First-principles data

| crystal | case | method | remark | result |
|---|---|---|---|---|
| amorphous SiO2 with 4.1 OH per nm² | reaction [C7H5O2]* + Ru(EtCp)2 → EtCp* + [C7H5O2]Ru(EtCp) (Ru(EtCp)2 = bis(ethylcyclopentadienyl)ruthenium) at a full inhibitor layer of benzoic acid (bound by PhCOOH + OH* → C7H5O2* + H2O; 3.4 per nm²), less one molecule per cell,, 1.45 nm² cell | rev-vdW-DF2//r2SCAN+rVV10 | not checked against measurements; one patch of a glass that a learned potential made; the slab has a lower form | ΔE_rxn (separated reactants → separated products) 2.83 eV |
| clean W(110) surface | reaction [C6H5N]H* + SiH3(NSi2H6) → [C6H5N]SiH3* + disilazane at a full inhibitor layer of aniline (bound by aniline → C6H6N* + ½ H2; 2.7 per nm²), 1.48 nm² supercell | optB88-vdW//r2SCAN+rVV10 | not checked against measurements; other bonds change too | reaction energy from the separated reactants to the adsorbed products -1.22 eV; ΔE_rxn (separated reactants → separated products) -0.49 eV |